crystal; symmetry; system; theory; remark; equilibrium Ea for N-vacancy-assisted diffusion from the ground-state site, Ta-rich [eV]; activation energy for N-vacancy-mediated diffusion at equilibrium under N-rich conditions, referenced to the most stable site [eV]
TaN; P-6m2; Au impurity, rich limits set by the pure elements or spontaneous vacancies, ignoring other compounds; optB86b-vdW on r2SCAN geometries; "the same calculation in r2SCAN missed its lab check; may not be converged with the cell's size; this route is in doubt"; 8.86; 16.87